Sc<sub>6</sub>GeS<sub>5</sub> (space group C2/m, monoclinic), P-on-S substitution (P<sub>S</sub>) (site 3 of 3), 1 in 20 by BEEF-vdW (remark: doubtful: it includes the strain energy of another functional's geometry) → substitution energy 0.51 eV
L12 Ag<sub>3</sub>In, Mn-on-In substitution (Mn<sub>In</sub>), 1 in 8 by PET-OMat-S (machine-learned potential) → substitution energy 0.70 eV
anatase (TiO<sub>2</sub>), Ru-on-Ti substitution (Ru<sub>Ti</sub>), 1 in 10 by DFT-r2SCAN → substitution energy 7.49 eV
Chevrel-phase SrMo<sub>6</sub>Se<sub>8</sub>, Cl-on-Se substitution (Cl<sub>Se</sub>) (3-fold site), 1 in 16 by PET-OMat-S (machine-learned potential) → substitution energy -0.71 eV
Hf2Zr2SSe7 (space group P3m1), As substituting for Se (site 2 of 7), 1 in 28 by optB88-vdW (remark: doubtful: it includes the strain energy of another functional's geometry) → substitution energy 2.08 eV
Mg3Pd2Ag3 (space group P-62m), Mn substituting for Mg, 1 in 9 by r2SCAN+rVV10 (remark: doubtful: it includes the strain energy of another functional's geometry) → substitution energy 0.46 eV
Pb<sub>7</sub>S<sub>4</sub>Se<sub>3</sub> (space group C2/m, monoclinic), Cl-on-Se substitution (Cl<sub>Se</sub>) (site 2 of 2), 1 in 9 by PET-OMat-S (machine-learned potential) → substitution energy -0.87 eV
Ba<sub>2</sub>Cu<sub>4</sub>AsSb<sub>3</sub> (space group C222, orthorhombic), Cd-on-Sb substitution (Cd<sub>Sb</sub>) (4-fold site), 1 in 9 by OFR2 (remark: doubtful: it includes the strain energy of another functional's geometry) → substitution energy 0.61 eV
MgBi2O6 (space group P42/mnm), Pb substituting for Bi, 1 in 8 by DFT-HSE06 (remark: doubtful: it includes the strain energy of another functional's geometry) → substitution energy 2.55 eV
cubic ScN, Lu-on-Sc substitution (Lu<sub>Sc</sub>), 1 in 16 by DFT-r2SCAN → substitution energy 0.43 eV
Ba<sub>3</sub>Sb<sub>2</sub>O (space group Pbam, orthorhombic), Pb-on-Sb substitution (Pb<sub>Sb</sub>) (site 2 of 2), 1 in 16 by DFT-r2SCAN (remark: doubtful) → substitution energy 1.31 eV
ScNi<sub>6</sub>Ge<sub>4</sub> (scandium nickel germanide) (space group P-6m2, hexagonal), Ga-on-Ge substitution (Ga<sub>Ge</sub>) (9-fold site), 1 in 12 by DFT-r2SCAN → substitution energy 0.06 eV
Sr2Mg3Ag2 (space group C2/m), Al substituting for Mg (next to 4 Ag and 2 Mg), 1 in 12 by MS0 (remark: doubtful: it includes the strain energy of another functional's geometry) → substitution energy -0.07 eV
intermetallic IrSn (space group P-3m1, trigonal), Sb-on-Ir substitution (Sb<sub>Ir</sub>), 1 in 18 by DFT-PBEsol (remark: doubtful) → substitution energy 1.32 eV
intermetallic Pt<sub>5</sub>Sn<sub>2</sub> (space group P4/mmm, tetragonal), Ni-on-Pt substitution (Ni<sub>Pt</sub>) (12-fold site), 1 in 20 by DFT-HSE06 → substitution energy 0.30 eV
Mn2NPY (space group No. 63), Lu_Y center, substituted fraction x = 1/6 by DFT-PBEsol → substitution energy 0.17 eV